DFT results

Crystal & Symmetry & System & Method & Remark & Result \\
\hline
diamond cubic Si & Fd-3m & Au on Si's site next to interstitial vanadium (V, which isn't a vacancy), charge 0, spin 1, about C3v symmetry, nucleus: Si with 3 Si at 2.32 to 2.33 Å and 1 Au at 2.34 Å, 4.92 Å from the atom with the most spin & HSE06 & the isotropic part lacks core polarization & ²⁹Si isotropic hyperfine coupling constant 18.6 MHz; ²⁹Si dipolar hyperfine coupling T (A∥ = a_iso + 2T) 7.96 MHz \\
pristine (100) face of MgO & - & ordered monolayer of the carboxylic acid C13H26O2 (R-COOH → RCOO* + H*, R = dodecyl, H* on a surface anion), Γ = 3.25 molecules nm⁻², 2/cell & rev-vdW-DF2 & - & number of gauche defects in the tails 0 per cell; ⟨N_bonds⟩ (molecule–surface) 2 per molecule; average distance from the adsorbate's O to the surface Mg atoms it is bonded to 2.08 angstrom \\
α-Ga2O3:Si (R-3c) with Si_Ga on 3.12% of Ga sites, 1.3×10²¹ cm⁻³ & - & neutral dopants in a periodic supercell, undoped r2SCAN lattice parameters, without SOC & HSE06 on r2SCAN geometries & this method missed its lab check & Fermi level relative to the valence band maximum 5.756 eV; electron optical mass 0.416 m0; plasma energy E_p without background dielectric screening 2.07 eV \\
beta-Si3N4 & P63/m & P on Si's site next to a vacancy of N, on the N site with 3 Si neighbours at a mean 1.74 Å, net spin 0 μB at charge +2 and 1 μB at charge +1 & HSE06 + one-dimensional multiphonon theory & one charge is never the lowest (negative U); one vibration describes it poorly; such values missed their lab check badly, and real capture can be far faster & direct multiphonon hole capture cross-section at 300 K, charge state +1 1e-18 cm²; direct multiphonon hole capture cross-section at 150 K, charge state +1 7.8e-20 cm²; direct multiphonon hole capture cross-section at 450 K, charge state +1 3.1e-18 cm²; nonradiative hole capture coefficient at 300 K, direct multiphonon emission, for a centre initially in charge state +1 1.2e-11 cm³/s; local Arrhenius activation energy of the cross-section for capturing a hole at charge +1, near 300 K 0.08 eV \\
amorphous Ga-Zn mixed oxide with a molar Ga-to-Zn ratio of 2:1 & - & O atom (bonded to 2 Ga and 1 Zn; 2.95 Å from the defect) at an O vacancy (charge +2; the missing O was bonded to 3 Ga; nearest metals Ga at 2.3 Å, Ga at 2.4 Å, Ga at 2.7 Å, Zn at 2.9 Å and Ga at 3.1 Å) & LAK on r2SCAN geometries & such values missed their lab check; a learned potential made the glass; includes a lasting rearrangement of the glass & ¹⁷O QCC (C_Q) 5.03 MHz \\
w-aluminum nitride & - & complex of hafnium replacing aluminum and silicon replacing aluminum (HfAl–SiAl), most stable geometry for each charge state & HSE06 & its two charges lie on unlike sites or axes; not checked against measurements & ε(0/-1) − E_VBM at ΔV/V = -1.5% (hydrostatic) 4.987 eV; ε(0/-1) − E_VBM at ΔV/V = +1.5% (hydrostatic) 4.812 eV; ε(0/-1) − E_VBM at -2% biaxial (001) strain 5.201 eV; ε(0/-1) − E_VBM at +2% biaxial (001) strain 4.639 eV; (0/-1) charge transition level above the VBM at -1% strain under uniaxial stress along [100], most favorable defect orientation 4.979 eV; (0/-1) charge transition level above the VBM at +1% strain under uniaxial stress along [100], most favorable defect orientation 4.864 eV \\
surface reaction between adsorbed Ir(acac)3 and O yielding Ir(acac)2* and CH3C(O)2CHC(CH3)O* at Ir(100) & - & acac: acetylacetonate & harmonic transition-state theory on RPBE//rev-vdW-DF2 & the saddle is only one stage's, and another may be higher; DFT didn't follow the whole path & log10 of the forward reaction rate per site in s⁻¹ at unit coverages and 200 °C -5.3; log10 of the forward reaction rate per site in s⁻¹ at unit coverages and 300 °C -2.0; log10 of the forward reaction rate per site in s⁻¹ at unit coverages and 400 °C 0.3; log10 of the reverse rate coefficient in s⁻¹ per surface site at 300 °C, for unit coverages of the reacting species -8.5 \\
4H-silicon carbide & - & complex of vanadium replacing silicon and the silicon vacancy, Si_h–Si_k site pair, M(q = -2) = 1 μ_B, M(q = -3) = 0 μ_B & HSE06 & the spin is unsure; may be a broken-symmetry spin state; such barriers missed their lab check, and real ones can be far lower & E_b,n (classical, CC diagram, q = -2 before capture) 0.01 eV; electron capture barrier from Marcus theory (initial charge state -2) 0.01 eV \\
H interstitial near the interface of SiO2 and Si0.5Ge0.5(001) strained to Si & - & depth of 5.4 Å in amorphous SiO2 from interface 1, 1 O neighbor(s) in charge state +1, 1 Si neighbor(s) in charge state -1 & r2SCAN & one site in one model; shallow levels aren't counted; its depth differs with its charge & charge state with minimum formation energy at the Si0.5Ge0.5 VBM 1 e; stable defect charge state at E_F = E_C of Si0.5Ge0.5 -1 e \\
AlCTi2 & P6_3/mmc & interstitial magnesium diffusion & PBEsol on r2SCAN geometries & not checked against measurements & in-plane migration barrier, (001) plane 0.19 eV; upper bound on the 3D migration barrier 7.46 eV; formation energy of the highest transition state for Mg migration, referenced to bulk Mg 2.15 eV \\
alpha-quartz SiO2 & P3221 & interstitial B, net spin 1 μB at charge +2 and 0 μB at charge +1, in a metastable form at charge +1 & HSE06 & one charge is never the lowest (negative U); such values missed their lab check & energy released on relaxing charge state +2 from the equilibrium geometry of charge state +1 to its own 3.21 eV; energy released on relaxing charge state +1 from the equilibrium geometry of charge state +2 to its own 2.42 eV \\
•C≡Si3 center with Cl added close to the interface of Al2O3 with (0001)-oriented 4H-SiC & - & 1.0 Å into the 4H-SiC from its (000-1) carbon-face interface with Al2O3 (interface 2) & HSE06 & one site in one model; the site was built around H, so may be tight; a lower structure may be missing; includes a wider rearrangement of the stack; involves a charge that breaks a bond of the interface's own; not checked against measurements & E_b vs. free Cl atom (E_F = E_v + E_g/2 in 4H-SiC, > 0 if bound) 3.37 eV \\